DFT results

At the r2SCAN on HSE06 geometries level, a silicon monovacancy paired with carbon-site nitrogen in zinc-blende silicon carbide (3C polytype, charge -1, spin 1, about C3v symmetry, nucleus: Si with 4 C at 1.87 to 1.89 Å, 4.64 Å from the atom with the most spin, mean of 3 alike) shows a Voronoi atomic spin population ρ of 0.004 electrons.
According to r2SCAN on HSE06 geometries, hafnium-site titanium paired with hafnium-site scandium in monoclinic hafnium oxide (P21/c, No. 14) (charge 0, spin 1/2, about C1 symmetry, nucleus: Hf with 7 O at 2.03 to 2.22 Å, 2.15 Å from the atom with the most spin) (remark: a lower, rearranged state exists) has a Voronoi atomic spin population ρ of -0.013 electrons.